Calculated properties

Within MVS, Ag substituting for Ni in K3NiO2 (P41212) (1 in 4) is found to have a net magnetic moment of the simulation cell (spin only) of 3 μ_B and a largest local magnetic moment (spin contribution) of 0.899 μ_B.
Within WC, a neutral vacant P site (next to 6 Co and 3 Sc) in ScCoP (P31m) (simulation box of 27 atoms) (remark: doubtful: the result may owe much to the strain of another method's geometry) is found to have a net magnetic moment of the simulation cell (spin only) of 4.353 μ_B and a largest local magnetic moment (spin contribution) of 0.682 μ_B.
Within TM, Si substituting for Sn (site 1 of 3) in MgMn6Sn6 (P6/mmm) (Si doping level: 16.7%) (remark: doubtful) is found to have a net magnetic moment of the simulation cell (spin only) of 13.08 μ_B.
Within HSE06 hybrid DFT, a neutral vacant O site in strontium titanium oxide (SrTiO3) (R-3c) (simulation box of 40 atoms) (remark: doubtful) is found to have a net magnetic moment of the simulation cell (spin only) of 2 μ_B.
Within TPSS, In substituting for Mg in MgCd3Po4 (I-42m) (1 out of 4) (remark: doubtful) is found to have a net magnetic moment of the simulation cell (spin only) of 0.500 μ_B and a largest local magnetic moment (spin contribution) of 0.073 μ_B.
Within r2SCAN meta-GGA, Zr substituting for Ga in chalcopyrite copper gallium ditelluride (1 out of 8) is found to have a net magnetic moment of the simulation cell (spin only) of 1 μ_B and a largest local magnetic moment (spin contribution) of 0.571 μ_B.
Within DFT (PBEsol), neutral F in an interstitial position in BaCoSe2O8 (R-3) (simulation box of 36 atoms) is found to have a net magnetic moment of the simulation cell (spin only) of 10 μ_B and a largest local magnetic moment (spin contribution) of 2.735 μ_B.
Rb substituting for Sr in tetragonal strontium molybdate(VI) (1 out of 4) was studied in r2SCAN meta-GGA, where its net magnetic moment of the simulation cell (spin only) equals 0.999 μ_B and its largest local magnetic moment (spin contribution) equals 0.154 μ_B.
Ru substituting for In in In2Si2O7 (C2/m) (1 in 6) was studied in vdW-DF, where its net magnetic moment of the simulation cell (spin only) equals 1 μ_B and its largest local magnetic moment (spin contribution) equals 0.789 μ_B.
S substituting for O (site 3 of 6) in CuI2O6 (P21) (1 in 24) was studied in r2SCAN meta-GGA, where its net magnetic moment of the simulation cell (spin only) equals 4 μ_B and its largest local magnetic moment (spin contribution) equals 0.706 μ_B.
Pb substituting for Sc (site 2 of 4) in Sr3Sc4O9 (R3) (1 out of 8) was studied in r2SCAN meta-GGA, where its net magnetic moment of the simulation cell (spin only) equals 1 μ_B and its largest local magnetic moment (spin contribution) equals 0.169 μ_B.
Within r²SCAN+rVV10, Sn substituting for P in Zn2MnPN4 (Fmm2) (1 out of 4) (remark: doubtful) is found to have a net magnetic moment of the simulation cell (spin only) of 0.204 μ_B and a largest local magnetic moment (spin contribution) of 3.659 μ_B.
Within r2SCAN meta-GGA, Y substituting for Ca in calcium dioxide (CaO2) (C2/c) (Y doping level: 12.5%) is found to have a net magnetic moment of the simulation cell (spin only) of 1 μ_B and a largest local magnetic moment (spin contribution) of 0.228 μ_B.
N substituting for O (site 3 of 3) in KLaTi2O6 (P4/mmm) (N doping level: 16.7%) was studied in AM05, where its net magnetic moment of the simulation cell (spin only) equals 1 μ_B and its largest local magnetic moment (spin contribution) equals 0.623 μ_B.
Within DFT (PBEsol), N substituting for O (site 5 of 5) in MgZrTiO5 (Cmc21) (N doping level: 5%) is found to have a net magnetic moment of the simulation cell (spin only) of 1 μ_B and a largest local magnetic moment (spin contribution) of 0.596 μ_B.
W substituting for Li (site 2 of 2) in hexagonal dilithium peroxide (P63/mmc) (1 out of 16) was studied in DFT-LDA (remark: doubtful: the moment doesn't fit the electron count, so bands are partly filled on this k-mesh), where its net magnetic moment of the simulation cell (spin only) equals 0.795 μ_B and its largest local magnetic moment (spin contribution) equals 0.148 μ_B.
Ba substituting for Rb in Rb2ZrBr6 (I4/m) (1 out of 8) was studied in r2SCAN meta-GGA, where its net magnetic moment of the simulation cell (spin only) equals 1 μ_B and its largest local magnetic moment (spin contribution) equals 0.180 μ_B.
Ga substituting for W in strontium tungsten oxide (SrWO4) (C2/c) (1 out of 4) was studied in AM05, where its net magnetic moment of the simulation cell (spin only) equals 3 μ_B and its largest local magnetic moment (spin contribution) equals 0.713 μ_B.
Neutral antisite Ag on the Se sublattice in silver aluminum diselenide (AgAlSe2) (P-4m2) (simulation box of 32 atoms) was studied in r2SCAN meta-GGA, where its net magnetic moment of the simulation cell (spin only) equals 1 μ_B and its largest local magnetic moment (spin contribution) equals 0.117 μ_B.
Ti substituting for Cd in wurtzite cadmium(II) selenide (Ti doping level: 25%) was studied in BEEF-vdW, where its net magnetic moment of the simulation cell (spin only) equals 1.959 μ_B and its largest local magnetic moment (spin contribution) equals 1.556 μ_B.
Within DFT (PBEsol), neutral antisite Zn on the Sc sublattice in Sc4CdZnO8 (F-43m) (simulation box of 28 atoms) is found to have a net magnetic moment of the simulation cell (spin only) of 1 μ_B and a largest local magnetic moment (spin contribution) of 0.138 μ_B.
A neutral P vacancy (next to 4 B) in AlB2P2As (P21) (48-atom cell) was studied in r2SCAN meta-GGA, where its net magnetic moment of the simulation cell (spin only) equals 1 μ_B and its largest local magnetic moment (spin contribution) equals 0.331 μ_B.
Fe substituting for Si (site 2 of 2) in kyanite (Al2SiO5) (1 out of 4) was studied in r2SCAN meta-GGA, where its net magnetic moment of the simulation cell (spin only) equals 4.001 μ_B and its largest local magnetic moment (spin contribution) equals 3.303 μ_B.
A neutral vacant Lu site (site 2 of 3) in LaY2Lu3O9 (Cm) (simulation box of 30 atoms) was studied in r2SCAN meta-GGA, where its net magnetic moment of the simulation cell (spin only) equals 3 μ_B and its largest local magnetic moment (spin contribution) equals 0.785 μ_B.
Within DFT (PBEsol), Ru substituting for Co (next to 4 Mn and 8 Ni) in MnFeCo2Ni4 (P4/mmm) (1 in 8) (remark: doubtful) is found to have a net magnetic moment of the simulation cell (spin only) of 40.86 μ_B.
Sb substituting for Te (site 1 of 3) in Cd4Hg4S5Te3 (Pm) (1 out of 6) was studied in DFT-LDA (remark: doubtful: the moment doesn't fit the electron count, so bands are partly filled on this k-mesh), where its net magnetic moment of the simulation cell (spin only) equals 0.665 μ_B and its largest local magnetic moment (spin contribution) equals 0.270 μ_B.
Within Hartree-Fock, a neutral vacant Ca site in calcium hafnium oxide (CaHfO3) (Imma) (simulation box of 30 atoms) is found to have a net magnetic moment of the simulation cell (spin only) of 2 μ_B and a largest local magnetic moment (spin contribution) of 0.791 μ_B.
Within HLE17, C substituting for O in γ-nickel(II) orthosilicate (C doping level: 3.12%) is found to have a net magnetic moment of the simulation cell (spin only) of 30 μ_B and a largest local magnetic moment (spin contribution) of 1.601 μ_B.
Within DFT (PBEsol), Pb substituting for Cu in AgCu2PS4 (Pmn21) (1 out of 8) (remark: doubtful) is found to have a net magnetic moment of the simulation cell (spin only) of 0.312 μ_B and a largest local magnetic moment (spin contribution) of 0.040 μ_B.
Se substituting for N (site 1 of 4) in Hf3N2O3 (Cm) (1 in 8) was studied in TM, where its net magnetic moment of the simulation cell (spin only) equals 0.999 μ_B and its largest local magnetic moment (spin contribution) equals 0.148 μ_B.
Within HSE06 hybrid DFT, a neutral vacant H site in CeIrAlH2 (P63/mmc) (simulation box of 30 atoms) (remark: doubtful) is found to have a net magnetic moment of the simulation cell (spin only) of 6.18 μ_B.
Within r2SCAN meta-GGA, As substituting for S in Al2SSe2 (I41md) (1 out of 6) is found to have a net magnetic moment of the simulation cell (spin only) of 1 μ_B and a largest local magnetic moment (spin contribution) of 0.429 μ_B.